Computed values

formula  symmetry  case  method  E_vac − E_F [eV]
(103) tetragonal intermetallic Mn₂Rh surface  I4/mmm  -  r²SCAN  4.32
orthorhombic ZrMnSi (zirconium manganese silicide)  Pnma  (013) surface plane  r²SCAN  3.97
(010) orthorhombic Cu₂PbSe₂S surface  Cmc2₁  -  r²SCAN  5.04
(224̄3) rhombohedral intermetallic V₈Ga surface  R3̄  -  r²SCAN  3.64
(011̄2) trigonal intermetallic Sc₃CuGa₂ surface  P3̄m1  -  r²SCAN  3.40
(301) tetragonal intermetallic VPt₄ surface  I4/m  -  r²SCAN  5.02
cubic BaInO₃ (barium indium oxide)  Pm3̄m  (100) surface plane  r²SCAN  4.08
GdFeAl4  Pmma  (001) surface  r²SCAN  3.66
(311) cubic intermetallic TaZn₃ surface  Pm3̄m  -  r²SCAN  4.14
Li6PdZn2  R-3m  (11-20) surface  r²SCAN  2.74
HfNb2Mo  Immm  (103) surface  r²SCAN  3.65
orthorhombic Ni₂RhP (nickel rhodium phosphide)  Cmcm  (112) surface plane, without spin polarization  r²SCAN  4.94
CaNi4As2  P42/mnm  (201) surface, no spin  r²SCAN  4.00
(111) tetragonal intermetallic Sc₄PdZn₃ surface  P4/mmm  -  r²SCAN  3.67
(101) tetragonal intermetallic TiTa₈ surface  I4/mmm  -  r²SCAN  3.79
Ca5V3O12  Pnma  (011) surface  r²SCAN  3.60
Fe13Ge2  P-1  (012) surface  r²SCAN  4.34
monoclinic TaCo₂B₂ (tantalum cobalt boride)  C2/m  (112) surface plane  r²SCAN  4.85
(013) orthorhombic intermetallic BaIn₂ surface  Imma  -  r²SCAN  2.17
(110) tetragonal intermetallic NbRh₄Pt₄ surface  I4/mmm  -  r²SCAN  5.09
(111) RhMn₃N antiperovskite surface  -  -  r²SCAN  4.83
(213̄1) rhombohedral intermetallic Zr₂NiAl₃ surface  R3̄m  -  r²SCAN  3.85
(010) orthorhombic intermetallic Y₃Cu₂ surface  Cmmm  -  r²SCAN  2.89
tetragonal ScIr₂Si₂ (scandium iridium silicide)  I4/mmm  (105) surface plane  r²SCAN  4.28